DFT results

Task: estimate the optB88-vdW result for FeNi4 (space group C2/m).
Answer: density of states within about 0.2 eV of the Fermi energy 1.253 states/eV per atom, spin polarization ratio near the Fermi energy -73.46 % and maximum spin magnetic moment on a single atom 2.724 Bohr magnetons

Q: What does DFT (PBEsol) give for a (010)-oriented Mo2W3 surface (space group Fmmm) (t_film = 8.9 Å) (remark: doubtful)?
A: The density of states within about 0.2 eV of the Fermi energy is 0.843 states/eV per atom.